DFT results

## TiN(111)/o-Hf0.5Zr0.5O2/TiN(111) capacitor, added Al atom (bonded to 2 N at 1.98 to 2.29 Å, 2 Ti at 2.98 to 3.10 Å and 2 Zr at 2.99 to 3.12 Å; in the electrode's outer plane that the polarization points towards) at Al on Ti's site (in the electrode's outer plane that the polarization points towards) in a stack
r2SCAN ΔSCF results
remark: atoms' shifts narrowly missed their lab check; one small model of the interface; includes a wider rearrangement of the stack; atoms move off their sites; the stack's own moments are left out; the oxide's binding energies are probably too high
Al 2p CEBE (zero at E_F, scale calibrated to one measured line): 73.28 eV

## Al(C2H5)I2* fragmentation step giving AlI2* + C2H5* on an Al3Sc(111) slab with an Al/Sc mixed termination
RPBE//rev-vdW-DF2 results
energy barrier for the surface reaction from the adsorbed initial state: 1.21 eV
transition-state energy referenced to the vapour-phase reactant: 0.11 eV

## F–Si(100)(2×1) with one Si–F bond per dimer atom, O atom (in C2H4O2; bonded to H and C) of reacted acetic acid (inserted into a surface Si-Si bond), 0.85 nm⁻² coverage
HSE06 ΔSCF on r2SCAN+rVV10 geometries results
remark: not checked against measurements; other products may be lower
O 1s BE shift (ref. O bound to H and C in AcOH gas): -0.96 eV

## the gas-phase dissociation FeCpCl(CO) → FeCpCl + CO
ωB97M-V//ωB97X-D3(BJ) results
remark: not checked against measurements; a ground state's spin is unsure
D_0: 0.22 eV

## Mo(NH2)F4* decomposition to Mo(NH)F4* + H* over Mo/N-terminated β-Mo2N(001)
harmonic transition-state theory on r2SCAN+rVV10//rev-vdW-DF2 results
remark: the same calculation in rev-vdW-DF2 missed its lab check on barriers; may include the slab's own magnetism
decadic logarithm of the forward rate coefficient in s⁻¹ at 200 °C: -2.0
decadic logarithm of the forward rate coefficient in s⁻¹ at 300 °C: 0.7
decadic logarithm of the forward rate coefficient in s⁻¹ at 400 °C: 2.5

## gaseous Al(O2CH), name: (formato)aluminium
ωB97M-V without VV10//ωB97X-D3(BJ) results
remark: not checked against measurements
static isotropic electronic polarizability α_iso: 8.31 Å3

## oxygen interstitial defect in amorphous In-Ga-Zn oxide of metal composition In:Ga:Zn = 2:1:3, at a site where it rests at charge 0 as a peroxide ion, with O bonded to Zn at 2.14 Å, In at 2.27 Å, In at 2.34 Å, and O bonded to Zn at 2.06 Å, Zn at 2.07 Å, Ga at 2.23 Å, Fermi level at the conduction band minimum, against ½O2
HSE06 results
remark: a learned potential made the glass; not checked against measurements, and a related check on crystals missed; a single hole may be bound too weakly; one site in one model
energy required to form the defect in charge state -1: 0.39 eV

## ZnO (zinc(II) oxide), vacancy–Al complex (VZn–AlZn), charge +1, spin 1, about Cs symmetry, nucleus: O with 3 Zn at 2.00 to 2.01 Å, with the most spin, mean of 2 alike
HSE06 results
¹⁷O A-tensor eigenvalue of smallest magnitude: 35.6 MHz
oxygen-17 hyperfine interaction tensor eigenvalue with the middle absolute value: 35.8 MHz
largest-magnitude principal value of the ¹⁷O hyperfine tensor: -152 MHz
core spin-polarisation contribution to A_iso(¹⁷O): 54.1 MHz

## free-standing 2H-MoS2 monolayer with Pd at the Mo site
rev-vdW-DF2 results
remark: a lower bound, as the guest's own compounds aren't counted; not checked against measurements
formation energy of the neutral defect under Mo-rich conditions, with μ_Pd referenced to fcc Pd: 5.13 eV
formation energy of the neutral defect under S-rich conditions, with μ_Pd referenced to fcc Pd: 2.46 eV

## α-cristobalite SiO2(101) with 4.9 Q3 silanols (single Si-OH) per nm², reaction O-SiMe3* + AlMe3 → O-AlMe2* + SiMe4 (inhibitor's displacement; following O-H* + SiMe3(NMe2) → O-SiMe3* + HNMe2; the grafted Si is bonded to one O of the surface), 1.63 nm² surface cell
r2SCAN+rVV10 results
Al-O bond length of the newly formed bond in the product: 1.74 Å

## amorphous In-Ga-Zn-O (In:Ga:Zn = 1:2:1), In atom (neighbours O at 2.14, 2.15, 2.17, 2.19, 2.34 and 2.36 Å; nearest metal Zn at 2.93 Å), undefected host, quenched structure no. 2
HSE06 ΔSCF on r2SCAN geometries results
remark: not checked against measurements; a learned potential made the glass
In 3d XPS binding energy shift vs. the mean over In atoms in the defect-free film: 0.04 eV

## the gas-phase ion-pair formation e⁻ + Be(OH) → Be⁺ + OH⁻ + e⁻
r2SCAN-D4//ωB97X-D3(BJ) results
remark: not checked against measurements
thermochemical threshold at 0 K: 12.00 eV

## amorphous In-Ga-O with In:Ga = 1:1, O atom (bonded to 3 In; 3.14 Å from the defect) at an O vacancy (charge 0; the missing O was bonded to 3 Ga; nearest metals Ga at 1.5 Å, Ga at 1.7 Å, Ga at 2.5 Å, In at 3.0 Å and Ga at 3.3 Å)
HSE06 on r2SCAN geometries results
remark: such values missed their lab check; a learned potential made the glass
electric quadrupole coupling constant C_Q of the O-17 nucleus: 4.37 MHz

## electron-induced dipolar dissociation of gaseous CrO2Br2 into O⁻ and CrOBr2⁺
PBE0-D3(BJ)//ωB97X-D3(BJ) results
remark: not checked against measurements; the double hybrid and the other functionals disagree
thermochemical threshold at 0 K: 12.36 eV

## cleavage of the Y–O bond of the yttrium silicate cluster model Y(OH)2(H2O)-OSi(OH)3 by HF2⁻ in water, 3 additional explicit H₂O, etchant at 1 mol L⁻¹, path starting with binding of the new group at the metal center
LC-ωPBE-D3(BJ)/SMD//B3LYP-D4 results
remark: this method missed its lab check; the metal has fewer neighbors than in many solids, so may react far more easily than its film; the metal may hold too few waters; ωB97M-V's barriers on metals are below measured ones; forms with a further bridge, which can be much lower, were left out
largest free energy barrier at 25 °C measured from the reactants or any preceding minimum: 41.4 kJ/mol
log10 of the reaction rate per bond in 1/s from the Eyring equation at 25 °C with 1 M etchant: 5.5

## the gas-phase dissociative electron attachment e⁻ + CrF → Cr⁻ + F
CCSD(T)//ωB97X-D3(BJ) results
remark: not checked against measurements
thermochemical threshold at 0 K: 4.41 eV